Calculated properties

| compound | space group | method | compression modulus [GPa] |
|---|---|---|---|
| tetragonal As1 O4 Sb1 | I4_1/a | LDA | 155 |
| Ta4CuNi2 | Cmmm | PBEsol | 221 |
| Y2AuZn | P4/mmm | HSE06 | 73 |
| NbW3 | P4/mmm | HISS | 306 |